DFT results

According to DFT-LDA, Ba2SrHfTi2O9 in Cmmm (remark: doubtful: it includes the strain energy of another functional's geometry) has an energy of mixing ΔE_mix (reference states: Ba2SrTi3O9 and Ba2SrHf3O9, both in space group Cmmm) of 11.50 meV atom⁻¹.
According to PBEsol+U, Ba2SrHf2TiO9 in Cmmm (remark: doubtful: the cell and its end members may not have kept one structure) has an energy of mixing ΔE_mix (reference states: Ba2SrTi3O9 and Ba2SrHf3O9, both in space group Cmmm) of 3.289 meV atom⁻¹.